crystal & space group & system & functional & remark & result \\
\hline
NdCuAl$_{3}$ & #107 & (100) surface plane, 4.2 Å thick film & PBEsol & - & DOS within ~0.2 eV of E$_{F}$ 1.652 states/eV per atom; DOS spin polarization near E$_{F}$ 44.56 %; largest local spin magnetic moment μ$_{spin}$ 3.380 μ_B \\
Rb$_{2}$CrCl$_{4}$ & #139 & (100) surface plane, 7.4 Å thick film & PBEsol & - & DOS within ~0.2 eV of E$_{F}$ 0.261 states/eV per atom; DOS spin polarization near E$_{F}$ 100 %; largest local spin magnetic moment μ$_{spin}$ 3.557 μ_B \\
BaRhPtIn$_{2}$ & #129 & (100) surface plane, 9.3 Å thick film & HSE06 & - & DOS within ~0.2 eV of E$_{F}$ 0.327 states/eV per atom \\
HfTaCN & #166 & (11$\bar{2}$0) surface plane, 4.8 Å thick film & HISS & doubtful & DOS within ~0.2 eV of E$_{F}$ 0.333 states/eV per atom \\
Sc$_{6}$Ga$_{2}$N & #225 & (111) surface plane, 20.1 Å thick film & HSEsol & - & DOS within ~0.2 eV of E$_{F}$ 0.685 states/eV per atom \\
SmTl & Pm-3m & (110) surface, 5.5 Å film & PBEsol & - & DOS within ~0.2 eV of E$_{F}$ 5.660 states/eV per atom; DOS spin polarization near E$_{F}$ 89.26 %; largest local spin magnetic moment μ$_{spin}$ 5.828 μ_B \\
TiRu$_{3}$Al$_{2}$ & - & film, in (010) orientation,, approx. thickness: 13 Å, orientation: {110} (parent cubic basis) & r2SCAN & - & DOS within ~0.2 eV of E$_{F}$ 0.753 states/eV per atom \\
Ti$_{2}$IrRh & #63 & - & BEEF-vdW & - & DOS within ~0.2 eV of E$_{F}$ 0.555 states/eV per atom \\
NbWMn4 & P-3m1 & (10-10) facet, 8.1 Å thin film & PBEsol & - & DOS within ~0.2 eV of E$_{F}$ 1.317 states/eV per atom; DOS spin polarization near E$_{F}$ 0.03 %; largest local spin magnetic moment μ$_{spin}$ 3.261 μ_B \\
Rh$_{5}$CuAl$_{4}$ & #123 & - & HISS & - & DOS within ~0.2 eV of E$_{F}$ 0.181 states/eV per atom \\
Sc4Pd2CuIn & R-3m & (10-10) surface, 5.4 Å film & HSE06 & - & DOS within ~0.2 eV of E$_{F}$ 0.565 states/eV per atom \\
La$_{3}$InSn$_{3}$ & #12 & (001) surface plane, 14.7 Å thick film & r2SCAN & - & DOS within ~0.2 eV of E$_{F}$ 0.487 states/eV per atom \\
Y$_{4}$Rh$_{2}$Au & - & film, in (10$\bar{1}$1) orientation,, around 12 Å in thickness, indices relative to the ordered structure's axes, outermost Y exchanged for La & r2SCAN & - & DOS within ~0.2 eV of E$_{F}$ 0.745 states/eV per atom \\
Zr$_{3}$Al$_{2}$O & #213 & (001) surface plane, 7.3 Å thick film & optPBE-vdW & - & DOS within ~0.2 eV of E$_{F}$ 0.724 states/eV per atom \\
Y$_{2}$InSn$_{2}$ & #127 & - & OFR2 & doubtful & DOS within ~0.2 eV of E$_{F}$ 0.584 states/eV per atom \\
Y$_{5}$InSe$_{4}$ & #87 & (100) surface plane, 9.2 Å thick film & PBEsol & - & DOS within ~0.2 eV of E$_{F}$ 0.436 states/eV per atom \\
RhPt & - & (10-11) film, about 9 Å thick ({533} on the underlying cubic axes), with Ag for the outermost Pt & HSE06 & - & DOS within ~0.2 eV of E$_{F}$ 0.794 states/eV per atom \\
CrB-type MnB & - & (001) surface plane, 13.2 Å thick film & r2SCAN+rVV10 & - & DOS within ~0.2 eV of E$_{F}$ 0.342 states/eV per atom; DOS spin polarization near E$_{F}$ -0.28 %; largest local spin magnetic moment μ$_{spin}$ 3.102 μ_B \\
Ti$_{3}$Ru & #225 & (110) surface plane, 6.6 Å thick film & BEEF-vdW & - & DOS within ~0.2 eV of E$_{F}$ 1.500 states/eV per atom; DOS spin polarization near E$_{F}$ 5.42 %; largest local spin magnetic moment μ$_{spin}$ 0.919 μ_B \\
AuCuSn$_{3}$ & #2 & (100) surface plane, 7.7 Å thick film & HSE06 & doubtful & DOS within ~0.2 eV of E$_{F}$ 0.294 states/eV per atom \\
In$_{5}$As$_{3}$Sb$_{2}$ & #12 & - & HISS+SOC & - & DOS within ~0.2 eV of E$_{F}$ 0.449 states/eV per atom \\
Ti5Ru4Rh & P4/mmm & (101) surface, 12.0 Å film & BEEF-vdW & - & DOS within ~0.2 eV of E$_{F}$ 0.727 states/eV per atom \\
BaPd$_{2}$SnSb & #129 & (100) surface plane, 4.7 Å thick film & HISS & - & DOS within ~0.2 eV of E$_{F}$ 0.594 states/eV per atom \\
ZrIrAs & P-6m2 & - & r2SCAN & - & DOS within ~0.2 eV of E$_{F}$ 0.183 states/eV per atom; average v$_{F}$ 4.536 10⁵ m/s \\